Simulation summary

| Formula | Case | Method | Remark | log10 of the equilibrium fractional coverage of the molecular (non-dissociated) precursor state at 400 °C, ignoring its reactions |
|---|---|---|---|---|
| amino-functionalized HfO2(001) (monoclinic phase, μ-NH2 coverage 3.8/nm², μ-OH coverage 3.8/nm²) | MoO2Cl2 adsorbed on a full inhibitor layer of aniline (bound by aniline + NH2* → C6H6N* + NH3; 3.8 per nm²), less one molecule per cell,, A = 1.06 nm², P = 10 Pa | transition-state theory on HSE06-D3(BJ)//r²SCAN+rVV10 | not checked against measurements; the slab has a lower form; with estimated vibrations | -2.1 |